Calculated properties

When substitutional Zr on the Nb site (Zr_{Nb}) in rhombohedral sodium niobate (R3c) (1/6 substitution) is calculated with DFT-PBE, the unit-cell edge length a is 5.570 Å, the lattice parameter c is 13.97 Å, the mean distance between the dopant and its 3 nearest neighbours is 2.025 Å and the relative change in mean atomic volume is 1.801 %.

When substitutional Ta on the Nb site (Ta_{Nb}) in niobium dioxide (NbO2) (I41/a) (1/8 substitution) is calculated with DFT-PBE, the unit-cell edge length a is 9.715 Å, the lattice parameter c is 6.044 Å, the mean distance between the dopant and its 6 nearest neighbours is 2.042 Å and the relative change in mean atomic volume is 0.056 %.

When Ge3Si3N8 (C2) is calculated with DFT (LDA), the unit-cell edge length a is 9.305 Å, the lattice parameter b is 6.595 Å, the lattice parameter c is 6.533 Å, the density is 4.807 g/cc, the mean distance to the closest neighbouring atom is 1.752 Å and the lattice angle β of the conventional cell is 134.5 deg.

When SnGe4STe4 (P1) is calculated with rVV10, the unit-cell edge length a is 4.249 Å, the lattice parameter b is 4.249 Å and the lattice parameter c is 18.56 Å.

When Sb on a lattice site (Sb_{Se}) in selenium (Se) (P3121) (3.7% Sb-doped) is calculated with PBE+D3(BJ), the unit-cell edge length a is 4.054 Å, the lattice parameter c is 5.143 Å, the mean distance between the dopant and its 2 nearest neighbours is 2.662 Å and the relative change in mean atomic volume is -0.167 %.

We ran PBE+D3(BJ) on W4Se5Te3 (P3m1) and found that its unit-cell edge length a is 3.355 Å and its lattice parameter c is 26.26 Å.

We ran DFT-PBE on substitutional Si on the As site (Si_{As}) in Nb4AsP3 (Pmm2) (1/4 substitution) and found that its unit-cell edge length a is 3.361 Å, its lattice parameter b is 3.386 Å, its lattice parameter c is 11.49 Å, its mean distance between the dopant and its 6 nearest neighbours is 2.589 Å and its relative change in mean atomic volume is -0.255 %.

We ran DFT-PBE on substitutional In on the Ru site (In_{Ru}) in K2RuMoO6 (P4/mmm) (1/4 substitution) and found that its unit-cell edge length a is 3.997 Å, its lattice parameter c is 7.939 Å, its mean distance between the dopant and its 6 nearest neighbours is 2.136 Å and its relative change in mean atomic volume is 4.342 %.

Experiment gives NaSi2 (tetragonal) a density of 1.32 g/cm³. We ran DFT-PBEsol on NaSi2 (P4132) and found that its unit-cell edge length a is 6.358 Å, its density is 2.046 g/cc, its mean distance to the closest neighbouring atom is 2.610 Å and its shortest interatomic distance d_min is 2.312 Å.

When substitutional P on the Te site (P_{Te}) in indium monotelluride (InTe) (I4/mcm) (doped at 1 in 16, biaxially strained by +1% in the (001) plane) is calculated with DFT-PBEsol, the unit-cell edge length a is 8.416 Å, the lattice parameter c is 6.946 Å, the mean distance between the dopant and its 2 nearest neighbours is 2.574 Å and the relative change in mean atomic volume is -0.739 %.

We ran DFT-r2SCAN on CdZnSSe (P3m1) and found that its unit-cell edge length a is 4.041 Å and its lattice parameter c is 6.781 Å.

We ran DFT-r2SCAN on Pb substituting for Bi in La2BiO2 (I4/mmm) (1 in 5) and found that its unit-cell edge length a is 4.064 Å, its lattice parameter c is 14.37 Å, its mean distance between the dopant and its 20 nearest neighbours is 3.937 Å and its relative change in mean atomic volume is 0.673 %.

We ran DFT-PBEsol on Sn substituting for Ga in GaAlNP (P3m1) (under +2% of biaxial strain in the (0001) plane (on the ordered crystal's own axes), 1 in 9) and found that its unit-cell edge length a is 3.526 Å, its lattice parameter c is 5.812 Å, its average distance from the dopant site to its nearest neighbor is 2.129 Å and its relative change in mean atomic volume is 1.172 %.

In the lab, NbN (P-6m2) shows a = 2.95, c = 2.772 Å (WC type, N-deficient, NbN0.80-NbN0.90). In the lab, NbN (δ, cubic, B1 (rock-salt), Fm-3m) shows a density of 8.47 g/cm³ (calculated from X-ray lattice constants). We ran DFT-PBEsol on WC-type niobium nitride and found that its unit-cell edge length a is 2.934 Å, its lattice parameter c is 2.855 Å, its density is 8.342 g/cc, its mean distance to the closest neighbouring atom is 2.215 Å and its shortest interatomic distance d_min is 2.215 Å.

When GeSi2N4 (Cc) is calculated with DFT-PBE, the unit-cell edge length a is 6.577 Å, the lattice parameter b is 9.393 Å, the lattice parameter c is 5.721 Å, the density is 4.239 g/cc, the mean distance to the closest neighbouring atom is 1.762 Å and the lattice angle β of the conventional cell is 125.0 deg.

When substitutional Hf on the Ti site (Hf_{Ti}) in C54 titanium disilicide (1/12 substitution) is calculated with DFT-PBEsol, the unit-cell edge length a is 4.782 Å, the lattice parameter b is 8.211 Å, the lattice parameter c is 8.533 Å, the mean distance between the dopant and its 10 nearest neighbours is 2.714 Å and the relative change in mean atomic volume is 1.259 %.